Simulation summary

Formula & Symmetry & Theory & Result \\
\hline
SrSiF6 & Fm-3m & HSE06 & calculated E_g (direct) 9.31 eV; calculated fundamental gap including spin–orbit effects 9.30 eV \\
Na₂Sn(PO₄)₂ & P3̄ & HSE06 & calculated E_g (direct) 5.98 eV; calculated fundamental gap including spin–orbit effects 5.82 eV; calculated E_g^dir (with SOC) 5.98 eV \\
Rb₂InSbI₆ & R3 & r2SCAN+rVV10 & calculated E_g (direct) 0.36 eV; calculated fundamental gap including spin–orbit effects 0.00 eV \\
PuP₂IO₈ & C2/m & HSE06 & calculated E_g (direct) 1.59 eV \\
SrMoO₃(SeO₃) & P1̄ & HSE06 & calculated E_g (direct) 3.68 eV; calculated fundamental gap including spin–orbit effects 3.60 eV \\
CaSiO₃ & C2/c & r2SCAN & calculated E_g (direct) 5.53 eV \\
SrLaAgSe₃ & P2₁/m & HSE06 & calculated E_g (direct) 2.00 eV; calculated fundamental gap including spin–orbit effects 1.93 eV \\
Hf₂ON₂ & P1 & HSE06 & calculated E_g (direct) 3.15 eV; calculated fundamental gap including spin–orbit effects 3.08 eV; calculated E_g^dir (with SOC) 3.15 eV \\
AgCuFeF₆ & C2/c & HSE06 & calculated E_g (direct) 3.13 eV \\
C₁₄H₁₄B₂N₂O₁₂Pt & P1̄ & r2SCAN+rVV10 & calculated E_g (direct) 1.83 eV; calculated fundamental gap including spin–orbit effects 1.57 eV \\
FeIBr & P-1 & HSE06 & calculated E_g (direct) 3.12 eV; calculated fundamental gap including spin–orbit effects 3.05 eV \\
Rb2NaNiF6 & I4/mmm & GW (G0W0 from r2SCAN) & calculated E_g (direct) 3.78 eV; calculated fundamental gap including spin–orbit effects 3.78 eV; energy separation between the spin-up and spin-down valence band maxima 0.26 eV; CBM splitting between the two spin channels 1.02 eV; quasiparticle renormalization factor Z at the VBM 0.73; quasi-particle pole strength at the conduction band bottom 0.71 \\